Computed values

We ran r²SCAN molecular dynamics on one impact of a neutral 50 eV Ar atom on Si(100)-(2×1), with one F on each dimer atom (incident along the normal, aimed at a point 0.1 Å from the highest Si atom, on a line that passes 0.59 Å from F 1.5 Å above the top and 0.10 Å from Si at the top, slab at 0 K, depths below the host's highest atom, negative above it) (remark: one trajectory, not a mean) and found that its gain in potential energy (at 245.9 fs) is 27.71 eV and its gain in potential energy (at 453.7 fs) is 17.94 eV.

When the recoil ejection of ZrF from the surface of fluorinated monoclinic ZrO2(-111) at a coverage of 18.0 F nm⁻² (E_kick = 17.5 eV away from the surface along its normal, on ZrF as a whole incl. bridging ligands, single run, 3 Zr-O, 3 Zr-F and 1 F-Zr anchoring bonds, Zr 2.30 Å below the topmost atom, 1.33 nm² cell, 0 K) is calculated with r²SCAN molecular dynamics (remark: may be off, as the trajectory didn't conserve energy well), the gain in potential energy (at 9.58 fs) is 1.80 eV, the gain in potential energy (at 20.17 fs) is 3.56 eV, the gain in potential energy (at 31.73 fs) is 4.15 eV, the gain in potential energy (at 43.32 fs) is 5.09 eV, the gain in potential energy (at 56.1 fs) is 6.97 eV and the gain in potential energy (at 73.77 fs) is 8.25 eV.

We ran r²SCAN molecular dynamics on one impact of a neutral 15 eV Ar atom on clean Ge(100) (p(2×2), buckled dimers) (arriving at 90° to the surface plane, directed at a point 0.1 Å from the highest germanium atom, line of approach 0.10 Å from top Ge and 1.87 Å from Ge 1.6 Å down from the top, target at 0 K, depths beneath the host's outermost atom, negative toward the vacuum) (remark: one trajectory, not a mean) and found that its gain in potential energy (at 1.3 fs) is 0.00 eV, its gain in potential energy (at 8.9 fs) is 0.12 eV, its gain in potential energy (at 16.7 fs) is 0.89 eV, its gain in potential energy (at 24.8 fs) is 4.03 eV, its gain in potential energy (at 33 fs) is 9.46 eV and its gain in potential energy (at 46.9 fs) is 2.70 eV.

When the recoil ejection of Mg from the surface of MgO(100) with each replaced O exchanged for 2 F, 5.7 per nm², starting from the bare surface (Mg launched straight out along the surface normal, E_recoil = 13.44 eV, 1×Mg-O + 4×Mg-F bonds, 0.16 Å under the highest atom, A = 1.41 nm², T = 0 K, one run) is calculated with r²SCAN molecular dynamics, the gain in potential energy (at 53.37 fs) is 10.43 eV, the gain in potential energy (at 68.48 fs) is 10.57 eV and the gain in potential energy (at 82.92 fs) is 11.26 eV.